Calculated properties

HSE gives Mo<sub>2</sub>Co [I4/mcm, no. 140] (-0.75% uniaxial strain along [110]) an average DOS within approximately ±0.2 eV of the Fermi level of 0.749 states/eV per atom.
LDA gives body-centered cubic strontium (-1.5% biaxial strain in the (111) plane) an average DOS within approximately ±0.2 eV of the Fermi level of 0.982 states/eV per atom, a mean Fermi velocity ⟨v<sub>F</sub>⟩ of 3.330 10⁵ m/s, a strain energy of 2.642 meV atom⁻¹ and a mean biaxial stress (tension positive) of -0.588 GPa.